Calculated properties

* Br2 on unpassivated, bare Rh(111), coverage 1.01 per nm², reacted: split into 2 × Br (on Rh), 1 Br-Br bond opened: r2SCAN+rVV10 (remark: this method missed its lab check) reactive adsorption energy from the gas (negative if exothermic) -4.83 eV
* wurtzite GaN with 33.3% Y on the cation sublattice, (0001) film at +3% biaxial strain, one quasi-random Ga32Y16N48 cell, single domain: DFT-LDA (remark: the same calculation in r2SCAN+rVV10 missed its lab check) piezoelectric constant d33,f of a clamped film (along its normal) 12.06 pm/V
* intermediate in the aqueous cleavage of the Si-O bond of Si(OH)3-OCH3 (a cluster model of deposited SiO2) by F⁻, 3 further explicit waters, etchant at 1 mol/L, associative path; at this point: adduct: B3LYP-D4/C-PCM Si-O distance (bond to the leaving group) 1.735 Å, Si-F distance (new bond) 1.772 Å, angle between the new bond and the bond to the leaving group 177 degrees
* zinc(II) oxide (ZnO), As at the Zn position, charge +2, spin 1/2, about C3v symmetry, nucleus: Zn with 4 O at 1.96 to 1.99 Å, 5.63 Å from the atom with the most spin, mean of 3 alike: HSE06 hybrid DFT (remark: this charge is never the stable one; the sign means little, as η is near 1) quadrupole coupling eQVzz/h of ⁶⁷Zn -4.29 MHz, field-gradient asymmetry η 1
* amorphous Al2O3 with 7.2 OH per nm², carrying the product of O-H* + Mo(NMe2)4 → O-Mo(NMe2)3* + HNMe2, reaction Mo(NMe2)3* + H2 → MoH(NMe2)2* + HNMe2, 1.11 nm² cell, gas at 10 Pa: transition-state theory on HSE06-D3(BJ)//r2SCAN+rVV10 (remark: not checked against measurements; a spin crossing wasn't calculated; a structure isn't fully relaxed; one patch of a glass that a learned potential made; the path was followed in a higher electronic state; the precursor's own reaction is doubtful; the slab has a lower form) log10 of the reverse rate constant in s⁻¹ (250 °C) -1.2, log10 of the reaction probability per collision (250 °C) -9.0
* AlOF + F⁺ + 2e⁻ channel in the electron ionization of gas-phase AlOF2: B2GP-PLYP-D3(BJ)//ωB97X-D3(BJ) (remark: not checked against measurements) thermochemical threshold energy at 0 K 22.22 eV
* Hf2Si2O5N2 (amorphous), reaction Si-N + H2O → Si-OH + H-N of one molecule with one Si-N bond, at one 1.78 Å bond picked for a low transition state and for a low product, with the attacked Si bonded to 3 O and 1 N, and the leaving N to 3 Si at angles of 116° and 120° to the bond, at the transition state: r2SCAN+rVV10 (remark: a learned potential made the glass) distance from the attacked Si to the leaving N 2.35 Å, distance from the attacked Si to the molecule's O 1.72 Å, distance from the molecule's O to the transferred H 0.99 Å, distance from the leaving N to the transferred H 1.80 Å
* sphalerite-structure Al0.75Sc0.25N:Lu (2.08 at.% of cations), stress-free, one quasi-random Al35Sc12LuN48 cell: DFT (PBEsol) (remark: not checked against measurements) lattice constant a 4.509 Å
* decomposition of surface-bound NH2NH to surface-bound NHNH and hydrogen adatom on W(110): RPBE//rev-vdW-DF2 activation barrier from the adsorbed reactant 1.08 eV
* orthorhombic zirconium disilicide (ZrSi2) (Cmcm, no. 63): r2SCAN meta-GGA (remark: not checked against measurements) share of the projected density of states at the Fermi level (Zr s orbitals) 1 %, share of the projected density of states at the Fermi level (Zr p orbitals) 1 %, share of the projected density of states at the Fermi level (Zr d orbitals) 60 %, share of the projected density of states at the Fermi level (Si s orbitals) 5 %, share of the projected density of states at the Fermi level (Si p orbitals) 30 %, share of the projected density of states at the Fermi level (Si d orbitals) 4 %
* Al(CH3)* dissociation into Al* and CH3* on Co(0001): rev-vdW-DF2 (remark: this method missed its lab check) activation barrier from the adsorbed reactant 1.19 eV
* Zr(NEtMe)4 adsorbed on Si(111), with one H on each top Si atom, coverage 0.65 per nm², intact: r2SCAN+rVV10 (remark: not checked against measurements) adsorption energy (negative if bound) -0.63 eV
* Se vacancy with added 2 H near the interface of amorphous HfO2 on monolayer WSe2, 1.6 Å into the monolayer WSe2 from interface 1: r2SCAN+rVV10 (remark: one site in one model; not checked against measurements) binding energy (positive if bound) relative to 2 separate atoms of interstitial H 0.3 Å into the monolayer WSe2 (Fermi level at the VBM of monolayer WSe2) -0.96 eV, binding energy (positive if bound) relative to 2 separate atoms of interstitial H 0.3 Å into the monolayer WSe2 (Fermi level at mid-gap of monolayer WSe2) -0.17 eV, binding energy (positive if bound) relative to 2 separate atoms of interstitial H 0.3 Å into the monolayer WSe2 (Fermi level at the CBM of monolayer WSe2) 0.98 eV
* rutile TiO2 with 2 Sc for Ti and 2 F for O in 8 formula units, lowest arrangement found, stress-free, space group P1, the ideal rutile cell's axes a ≤ b, single domain at 0 K and fixed strain: DFT (PBEsol) (remark: the same calculation in r2SCAN+rVV10 missed its lab check; the cell is polar, so this may be a frozen ferroelectric's response; undoped rutile TiO2 comes out much too soft) lowest principal static permittivity 45.3, middle principal static permittivity 73.5, highest principal static permittivity 78.7
* layered hexagonal (held flat) AlN with Hf on 6.25% of the cation sites and compensating vacancies on 2.08% of the cation sites, stress-free, one quasi-random Al44Hf3N48 cell: r2SCAN+rVV10 (remark: not checked against measurements) energy relative to the wurtzite phase 176.4 meV per formula unit
* single Ru impurity atom in H-free SiOC glass with 9% C, charge 0, mean over cells' lowest sites: DD-PBE0 on r2SCAN geometries (remark: not checked against measurements; the glass is a bond-switching model) solution energy (against a free Ru atom) -1.73 eV